Crystal & Symmetry & Case & Method & Remark & Result & measured \\
\hline
NaGaSi & #194 & - & DFT-HSE06 & - & ΔH$_{f}$ -0.08 eV per atom & - \\
Mo$_{3}$Rh$_{2}$Pt & #123 & - & r2SCAN+SOC & - & ΔH$_{f}$ -0.22 eV per atom & - \\
IrTeCl & #156 & - & HSE06+D3(BJ) & - & calculated direct gap E$_{g}$,dir 2.471 eV & - \\
LiNbO3-type ZnSnO$_{3}$ & - & +2.25% uniaxial strain along [0001] & DFT-r2SCAN & - & average lateral strain -0.578 % & - \\
Lu3CuAg2O6 & C2/m & - & HSE06+BSE & doubtful & E$_{B}$ of the lowest-lying direct exciton 0.645 eV; index of refraction n at a wavelength of 589 nm accounting for electron-hole attraction 2.325 & - \\
Cd$_{2}$Zn$_{3}$S$_{3}$Se$_{2}$ & #160 & - & Stillinger-Weber (force field) & - & B$_{0}$ 74 GPa & - \\
Zr$_{2}$N$_{2}$O & #139 & - & DFT-r2SCAN & - & Voigt–Reuss–Hill shear modulus 40.26 GPa; VRH-averaged elastic modulus E 111.3 GPa; stiffness matrix element C11 192.1 GPa; stiffness matrix element C12 133.1 GPa; stiffness matrix element C13 126.7 GPa & - \\
Hf$_{3}$ZrCN$_{3}$ & #221 & -0.8% biaxial strain in the (110) plane & DFT-r2SCAN & - & mean atomic volume 11.8 A^3/atom & - \\
SbScF$_{6}$ & #148 & - & DFT-PBEsol & doubtful & harmonic average of the effective mass of holes over crystal directions 0.831 m0 & - \\
CsLuTeSe & #160 & - & DFT-PBEsol & - & ΔH$_{f}$ -1.48 eV per atom & - \\
zinc-blende CdS & #216 & - & AFQMC & - & B$_{0}$ 62 GPa & CdS (wurtzite, P63mc): bulk modulus = 62 GPa (298 K) \\
Sr$_{2}$H$_{3}$Br & #164 & - & BLYP & - & B$_{0}$ 32 GPa & - \\